formula; system; method; remark; result
BuNH2 adsorbed on amorphous SiO2 with 4.1 Si-CH3 per nm²; molecular adsorption, coverage 0.69 nm⁻²; r²SCAN+rVV10; one small patch, and a learned potential made the glass; "deformation energy of the surface 0.01 eV; adsorbate contribution to the deformation energy 0.01 eV; interaction term of the adsorption energy, with adsorbate and surface in their deformed geometries -0.63 eV; non-local van der Waals contribution to the adsorption energy -0.39 eV"
NbCl₅ on a distorted clean cubic TaN(100) surface; molecular adsorption, coverage 0.65 nm⁻²; r²SCAN+rVV10; "distant slab atoms move, so it may depend on the cell's size; the thin slab distorts; the surface is metastable, as it has a lower form"; "deformation energy of the surface 1.71 eV; adsorbate contribution to the deformation energy 2.80 eV; interaction term of the adsorption energy, with adsorbate and surface in their deformed geometries -11.03 eV; non-local van der Waals contribution to the adsorption energy -0.83 eV; adsorption-induced change in zero-point energy 0.04 eV; largest harmonic wavenumber of the adsorbed species 344 cm^-1"
trisilylamine adsorbed on bare anatase TiO2(101); molecular adsorption, coverage 0.86 nm⁻²; r²SCAN+rVV10; at best metastable, as a reacted form is lower in r2SCAN+rVV10; "deformation energy of the surface 0.05 eV; adsorbate contribution to the deformation energy 0.12 eV; interaction term of the adsorption energy, with adsorbate and surface in their deformed geometries -1.09 eV; non-local van der Waals contribution to the adsorption energy -0.43 eV"
C5Me5H adsorbed on hydroxylated α-Al2O3(0001), with 15.3 bridging OH per nm²; coverage 0.73 per nm², intact; r²SCAN+rVV10; -; "deformation energy of the surface 0.02 eV; adsorbate contribution to the deformation energy 0.01 eV; interaction term of the adsorption energy, with adsorbate and surface in their deformed geometries -1.03 eV; non-local van der Waals contribution to the adsorption energy -0.58 eV"
(2,4-dimethylpentadienyl)(ethylcyclopentadienyl)ruthenium adsorbed on bare Ru(0001); molecular adsorption, coverage 0.99 nm⁻²; r²SCAN+rVV10; partly dissociated, with a bond stretched by over 18%; "deformation energy of the surface 0.44 eV; adsorbate contribution to the deformation energy 7.56 eV; interaction term of the adsorption energy, with adsorbate and surface in their deformed geometries -10.77 eV; non-local van der Waals contribution to the adsorption energy -1.60 eV"
atomic Cl adsorbed on Ge(110), with one H on each top Ge atom; 0.74 adsorbates per nm²; r²SCAN+rVV10; a bond of the surface opens; "deformation energy of the surface 1.78 eV; interaction term of the adsorption energy, with adsorbate and surface in their deformed geometries -3.45 eV; non-local van der Waals contribution to the adsorption energy -0.06 eV; adsorption-induced change in zero-point energy 0.03 eV; largest harmonic wavenumber of the adsorbed species 369 cm^-1"
hexafluorobutadiene adsorbed on bare Ni(111); molecular adsorption, coverage 1.20 nm⁻²; r²SCAN+rVV10; -; "deformation energy of the surface 0.10 eV; adsorbate contribution to the deformation energy 6.65 eV; interaction term of the adsorption energy, with adsorbate and surface in their deformed geometries -8.93 eV; non-local van der Waals contribution to the adsorption energy -0.70 eV"
N* on Si(100)-(2×1) (1 NH₂ + 1 H per dimer, all NH₂ on the same side of the row); 0.85 adsorbates per nm²; r²SCAN+rVV10; "the gap nearly closes, so it's sensitive to the cell and method; a bond of the surface opens"; "deformation energy of the surface 1.24 eV; interaction term of the adsorption energy, with adsorbate and surface in their deformed geometries -6.24 eV; non-local van der Waals contribution to the adsorption energy -0.09 eV; adsorption-induced change in zero-point energy 0.10 eV; largest harmonic wavenumber of the adsorbed species 1130 cm^-1"
BMe3 adsorbed on bare CoSi2(111), ending in a Si-Co-Si trilayer; molecular adsorption, coverage 0.91 nm⁻²; r²SCAN+rVV10; -; "deformation energy of the surface 0.00 eV; adsorbate contribution to the deformation energy 0.01 eV; interaction term of the adsorption energy, with adsorbate and surface in their deformed geometries -0.40 eV; non-local van der Waals contribution to the adsorption energy -0.28 eV"
CF₂ on GaN(0001) terminated by a 3:1 mix of OH and H₂O on the top Ga atoms; molecular adsorption, coverage 0.95 nm⁻²; r²SCAN+rVV10; "the slab has an unscreened polarization field; the surface is metastable, as it has a lower form; at best metastable, as a reacted form is lower in r2SCAN+rVV10"; "deformation energy of the surface 0.87 eV; adsorbate contribution to the deformation energy 0.33 eV; interaction term of the adsorption energy, with adsorbate and surface in their deformed geometries -1.92 eV; non-local van der Waals contribution to the adsorption energy -0.20 eV; adsorption-induced change in zero-point energy 0.07 eV; largest harmonic wavenumber of the adsorbed species 1056 cm^-1"
imidazole adsorbed on bare Mo(110); molecular adsorption, coverage 0.89 nm⁻²; r²SCAN+rVV10; -; "deformation energy of the surface 0.34 eV; adsorbate contribution to the deformation energy 3.87 eV; interaction term of the adsorption energy, with adsorbate and surface in their deformed geometries -6.78 eV; non-local van der Waals contribution to the adsorption energy -0.55 eV"
benzaldehyde adsorbed on 4H-SiC(0001), with one OH on each top Si atom; coverage 1.02 per nm², intact; r²SCAN+rVV10; an idealized termination; "deformation energy of the surface 0.03 eV; adsorbate contribution to the deformation energy 0.00 eV; interaction term of the adsorption energy, with adsorbate and surface in their deformed geometries -0.62 eV; non-local van der Waals contribution to the adsorption energy -0.39 eV"
EtI adsorbed on bare W(110); coverage 0.88 per nm², intact; r²SCAN+rVV10; at best metastable, as a reacted form is lower in r2SCAN+rVV10; "deformation energy of the surface 0.08 eV; adsorbate contribution to the deformation energy 0.05 eV; interaction term of the adsorption energy, with adsorbate and surface in their deformed geometries -1.68 eV; non-local van der Waals contribution to the adsorption energy -0.46 eV"
CF₃ on fluorinated monoclinic HfO₂(1̄11) with 18.3 F/nm²; molecular adsorption, coverage 0.76 nm⁻²; r²SCAN+rVV10; the surface is metastable, as it has a lower form; "deformation energy of the surface 0.02 eV; adsorbate contribution to the deformation energy 0.01 eV; interaction term of the adsorption energy, with adsorbate and surface in their deformed geometries -0.35 eV; non-local van der Waals contribution to the adsorption energy -0.20 eV; adsorption-induced change in zero-point energy 0.02 eV; largest harmonic wavenumber of the adsorbed species 1259 cm^-1"
SiF4 adsorbed on a free sheet of graphene; coverage 0.77 per nm², intact; r²SCAN+rVV10; -; "deformation energy of the surface 0.00 eV; adsorbate contribution to the deformation energy 0.00 eV; interaction term of the adsorption energy, with adsorbate and surface in their deformed geometries -0.26 eV; non-local van der Waals contribution to the adsorption energy -0.16 eV; adsorption-induced change in zero-point energy 0.01 eV; largest harmonic wavenumber of the adsorbed species 1022 cm^-1"
AlMe2F adsorbed on bare Cu(111); molecular adsorption, coverage 1.14 nm⁻²; r²SCAN+rVV10; -; "deformation energy of the surface 0.03 eV; adsorbate contribution to the deformation energy 0.40 eV; interaction term of the adsorption energy, with adsorbate and surface in their deformed geometries -1.48 eV; non-local van der Waals contribution to the adsorption energy -0.39 eV"
HfI4 adsorbed on TiN(111), with a full layer of O in the places of the next N, and H on one O in three; coverage 1.08 per nm², intact; r²SCAN+rVV10; an idealized termination; "deformation energy of the surface 0.86 eV; adsorbate contribution to the deformation energy 2.62 eV; interaction term of the adsorption energy, with adsorbate and surface in their deformed geometries -4.89 eV; non-local van der Waals contribution to the adsorption energy -0.82 eV; adsorption-induced change in zero-point energy 0.02 eV; largest harmonic wavenumber of the adsorbed species 178 cm^-1"
SiMe2(NMe2)2 adsorbed on Si0.5Ge0.5(100)-(2×1), with one Cl on each dimer atom; molecular adsorption, coverage 0.82 nm⁻²; r²SCAN+rVV10; "the gap nearly closes, so it's sensitive to the cell and method; one random arrangement of the alloy"; "deformation energy of the surface 0.00 eV; adsorbate contribution to the deformation energy 0.04 eV; interaction term of the adsorption energy, with adsorbate and surface in their deformed geometries -0.51 eV; non-local van der Waals contribution to the adsorption energy -0.37 eV"
Si(OEt)4 adsorbed on β-Si3N4(0001) with 6.0 F and 6.0 NH per nm²; molecular adsorption, coverage 0.67 nm⁻²; r²SCAN+rVV10; -; "deformation energy of the surface 0.04 eV; adsorbate contribution to the deformation energy 0.20 eV; interaction term of the adsorption energy, with adsorbate and surface in their deformed geometries -1.09 eV; non-local van der Waals contribution to the adsorption energy -0.60 eV"
SiMe4 adsorbed on Ir(111), with a quarter layer of O in fcc hollows (2×2); coverage 0.98 per nm², intact; r²SCAN+rVV10; -; "deformation energy of the surface 0.05 eV; adsorbate contribution to the deformation energy 0.16 eV; interaction term of the adsorption energy, with adsorbate and surface in their deformed geometries -0.97 eV; non-local van der Waals contribution to the adsorption energy -0.49 eV"
HF adsorbed on bare Nb(110); coverage 0.81 per nm², intact; r²SCAN+rVV10; at best metastable, as a reacted form is lower in r2SCAN+rVV10; "deformation energy of the surface 0.06 eV; adsorbate contribution to the deformation energy 0.08 eV; interaction term of the adsorption energy, with adsorbate and surface in their deformed geometries -0.56 eV; non-local van der Waals contribution to the adsorption energy -0.09 eV; adsorption-induced change in zero-point energy 0.00 eV; largest harmonic wavenumber of the adsorbed species 2941 cm^-1"
(3-dimethylaminopropyl)dimethylindium adsorbed on hydroxylated wurtzite ZnO(0001), with 5.6 bridging OH per nm²; molecular adsorption, coverage 0.92 nm⁻²; r²SCAN+rVV10; "partly dissociated, with a bond stretched by over 18%; the slab has an unscreened polarization field; a bond of the surface opens"; "deformation energy of the surface 0.87 eV; adsorbate contribution to the deformation energy 1.07 eV; interaction term of the adsorption energy, with adsorbate and surface in their deformed geometries -3.85 eV; non-local van der Waals contribution to the adsorption energy -0.73 eV"
NH₃ adsorbed on AlN(101̄0) with one OH on each top Al and one H on each top N; molecular adsorption, coverage 1.08 nm⁻²; r²SCAN+rVV10; the surface is metastable, as it has a lower form; "deformation energy of the surface 0.17 eV; adsorbate contribution to the deformation energy 0.00 eV; interaction term of the adsorption energy, with adsorbate and surface in their deformed geometries -0.66 eV; non-local van der Waals contribution to the adsorption energy -0.11 eV; adsorption-induced change in zero-point energy 0.08 eV; largest harmonic wavenumber of the adsorbed species 3580 cm^-1"
HfCl₄ adsorbate on the clean (111) surface of aluminum; molecular adsorption, coverage 0.91 nm⁻²; r²SCAN+rVV10; -; "deformation energy of the surface 0.21 eV; adsorbate contribution to the deformation energy 2.46 eV; interaction term of the adsorption energy, with adsorbate and surface in their deformed geometries -3.55 eV; non-local van der Waals contribution to the adsorption energy -0.46 eV; adsorption-induced change in zero-point energy 0.01 eV; largest harmonic wavenumber of the adsorbed species 344 cm^-1"